clean RuAl(110) slab, surface Al atom (bonded to 6 Ru and 2 Al, and to O of the adsorbate; 0.1 Å above the adsorbate-free surface's top heavy atom) beside intact adsorbed AlMe2(OiPr), coverage 1.00 per nm² / RPBE ΔSCF on r²SCAN+rVV10 geometries (remark: its lab check passed, but had no case like this; its calibration, in a metal, may not carry over; at best metastable, as a reacted form is lower) / Al 2p3/2 BE (vs. EF, one-point calibration to experiment): 72.38 eV
Cs adatom on free-standing 1H-MoS2 monolayer with a MoS_3 vacancy cut from the upper face, one Mo removed with three of its S neighbours / r²SCAN+rVV10 (remark: this method missed its lab check) / E_ads at the most favorable site, referenced to the isolated atom, positive for binding: 3.31 eV / ETS (through-sheet penetration, free atom = 0): 1.99 eV / energy relative to bulk Cs at its deepest site: -2.53 eV / transition-state energy for passing through the sheet, relative to bulk Cs: 2.77 eV / ΔE_min (ref. adatom on pristine sheet): -1.13 eV / transition-state energy for passing through the sheet, relative to an adatom on the pristine sheet: 4.17 eV
monoclinic HfO2 in P21/c, Si on Hf's site next to interstitial F, charge -1, atom: O with 1 Si at 1.60 Å and 2 Hf at 2.11 to 2.21 Å, 1.6 Å from the defect / HSE06 ΔSCF on r²SCAN geometries (remark: such values missed their lab check) / O 1s BE shift referenced to the same crystallographic site in the pristine host: 1.38 eV / O 1s core-level binding energy shift relative to the average over O sites in the perfect crystal: 1.12 eV
(10-10) surface of AlN with one NH2 group bonded to each outermost aluminum and one hydrogen atom to each outermost nitrogen, band of the rock of NH2 bonded to Al (mixed with the Al-N stretch of NH2 bonded to Al; 6 modes per cell) at the reacting site before the step N-H* + MoO2Cl2 → N-MoO2Cl* + HCl, 0.9 nm² cell / r²SCAN+rVV10 / harmonic vibrational frequency of the band's lowest mode: 725 1/cm / highest harmonic normal-mode frequency within the band: 754 1/cm / ν̃_harm (E ⊥ surface): 736 1/cm / harmonic wavenumber ν̃ probed by an in-plane electric field: 730 1/cm
Ce-doped β-Ga2O3 (C2/m, 4.17% of Ga sites substituted, 1.6×10²¹ cm⁻³), periodic array of neutral dopants, site beside 6 O, at the undoped r2SCAN lattice, site symmetry m, no spin-orbit coupling / HSE06 on r²SCAN geometries (remark: not checked against measurements) / net magnetic moment per dopant: 1 Bohr magnetons / spin magnetic moment at the Ce site: 0.93 Bohr magnetons / local magnetic moment on the neighbors of Ce: -0.02 Bohr magnetons
gas-phase ion-pair formation e⁻ + ZnCl2(PMe3) → ZnCl(PMe3)⁺ + Cl⁻ + e⁻ / PBE0-D3(BJ)//ωB97X-D3(BJ) (remark: not checked against measurements) / thermodynamic energy threshold E_thr at 0 K: 6.38 eV
amorphous phase of Ir80Al20, melt-quenched / PBEsol (remark: a learned potential made the glass) / typical Al–Al nearest-neighbor distance: 2.99 Å / typical nearest-neighbour distance from Al to Ir: 2.47 Å / typical Ir–Ir nearest-neighbor distance: 2.59 Å
a-In–Ga–Zn–O with cation ratio In:Ga:Zn = 1:1:2, H atom (neighbours Zn at 1.64 Å (which has 3 O), Zn at 1.85 Å (4 O); nearest O at 2.53 and 2.61 Å) at interstitial H (charge -1; as H on metal; nearest metals Zn at 1.6 Å, Zn at 1.9 Å, Zn at 2.6 Å, Ga at 2.8 Å and Zn at 3.2 Å) / LAK on r²SCAN geometries (remark: such values missed their lab check, which had only other elements; a learned potential made the glass; usually not the lowest form at this charge) / C_Q(²H): 0.045 MHz / quadrupolar asymmetry parameter ηQ: 0.74
free-standing (011) slab of polar orthorhombic (Pca21) ZrO2 with 12 cation layers, polar axis c, with 1 × (F⁻ added on the positive face and O replaced by F on the negative face) per 38 Å² cell / r²SCAN+rVV10 (remark: not checked against measurements) / mean metal–ligand bond distance ⟨d⟩ in metal layer 7 numbered from the positive polar face: 2.148 Å / mean metal–ligand bond distance ⟨d⟩ in metal layer 8 numbered from the positive polar face: 2.148 Å / mean metal–ligand bond distance ⟨d⟩ in metal layer 9 numbered from the positive polar face: 2.147 Å / mean metal–ligand bond distance ⟨d⟩ in metal layer 10 numbered from the positive polar face: 2.145 Å / mean metal–ligand bond distance ⟨d⟩ in metal layer 11 numbered from the positive polar face: 2.150 Å / mean metal–ligand bond distance ⟨d⟩ in metal layer 12 numbered from the positive polar face: 2.088 Å
H3PO4-assisted water attack on the H-rich nitride or polysilazane model cluster SiH2(NH2)-NHSiH3 in the aqueous phase with rupture of the Si–N bond, 3 further explicit waters, etchant at 1 mol/L, associative path / PBE0-D3(BJ)/SMD//B3LYP-D4 (remark: this method missed its lab check) / Int3 adduct free energy vs. free reactants (25 °C): -22.6 kJ/mol / ΔG_IM4 relative to the sum of the isolated reactants (adduct, T = 25 °C): -27.2 kJ/mol / relative free energy ΔG of the Si–O bond-breaking transition state TS5 at 25 °C (separated reactants taken as zero): -6.9 kJ/mol / G(fifth intermediate, adduct) − G(separated reactants) at 25 °C: -37.7 kJ/mol / Gibbs free energy of the product complex relative to the separated reactants at 25 °C: -46.6 kJ/mol
polar orthorhombic (Pca21) HfO2 with La on 6.25% of the cation sites and compensating vacancies on 1.56% of the O sites, with the dopants filling adjacent cation planes in turn, normal to the polar phase's c axis, stress-free, Hf30La2O63 cell, lowest unconstrained path found for polarization reversal in 32 formula units / PBEsol (remark: not checked against measurements) / switching barrier Eb: 43.7 meV per formula unit
amorphous In-Zn mixed oxide with a molar In-to-Zn ratio of 1:2, O atom (bonded to 2 In and 2 Zn; 2.95 Å from the defect) at interstitial H (charge -1; as a hydroxyl; nearest metals Zn at 2.4 Å, In at 2.4 Å, In at 2.8 Å, Zn at 3.0 Å and In at 3.0 Å) / LAK on r²SCAN geometries (remark: such values missed their lab check; a learned potential made the glass; it may ionize in a larger cell; metals trap two of the electrons, and in HSE06 such forms are almost never as stable as charge +1; the sign means little, as η is near 1) / ¹⁷O quadrupolar coupling constant C_Q: 1.13 MHz